{"formula": "gallium nitride", "case": "N on the Ga site (N_Ga), charge -1, spin 1/2, about Cs symmetry, nucleus: Ga with 4 N at 1.93 to 2.14 Å, 3.08 Å from the atom with the most spin, mean of 2 alike", "xc": "PBEsol on HSE06 geometries", "⁶⁹Ga quadrupole coupling constant [MHz]": 23.6, "integrated spin magnetization in the atom's Voronoi volume [electrons]": 0.007}
{"formula": "β-Ga2O3", "sg": "C2/m", "case": "Co on Ga's site, charge -1, spin 3/2, on the Ga site with 6 O at a mean 2.00 Å, about Cs symmetry, nucleus: Ga with 4 O at 1.84 Å, 3.44 Å from the atom with the most spin, mean of 2 alike", "xc": "PBEsol on HSE06 geometries", "⁶⁹Ga quadrupole coupling constant [MHz]": -15.2, "integrated spin magnetization in the atom's Voronoi volume [electrons]": 0.003}
{"formula": "IGZO", "sg": "P2/m", "case": "vacancy–N complex (V_O–N_O), Ga and Zn ordered in rows, charge 0, spin 1/2, on the O site with 2 Ga and 2 Zn at a mean 1.99 Å and the O site with 2 Ga and 2 Zn at a mean 2.03 Å, about C1 symmetry, nucleus: Ga with 4 O at 1.90 to 2.07 Å, with the most spin", "xc": "DD-PBE0 on HSE06 geometries", "remark": "this charge is never the stable one", "⁶⁹Ga quadrupole coupling constant [MHz]": 26.6, "integrated spin magnetization in the atom's Voronoi volume [electrons]": 0.312}